crystal; space group; case; measured; functional; heat of formation [eV per atom]
LiAuS; Fddd; -; -; r²SCAN; -0.83
CaAg2SnS4; P-42m, tetragonal; -; -; r²SCAN; -0.78
beta'-Mo9O26; -; -; Mo9O26 (phase not stated): formation enthalpy = -6531 kJ/mol; r2SCAN+U; -1.92
ZrTa3C4; I4/mmm, tetragonal; -; -; r²SCAN; -0.78
Sr3TiO5; Pmmn, orthorhombic; NSP calculation; -; r2SCAN+rVV10; -3.25
CuZnP2O7; C2, monoclinic; -; -; r2SCAN+U; -2.09
SrIr2O6; P-31m, trigonal; -; -; r²SCAN; -1.40
PrRuGe; P4/nmm, tetragonal; -; -; r²SCAN; -0.72
InGeSe; R-3m; -; -; r²SCAN; -0.45
Sr2AuPb2; C2/m, monoclinic; -; -; r²SCAN; -0.70
Lu2MnSe4; Fd-3m, cubic; -; -; r²SCAN; -1.76
ordered GaSb0.5P0.5; I-42d, tetragonal; -; -; r²SCAN; -0.34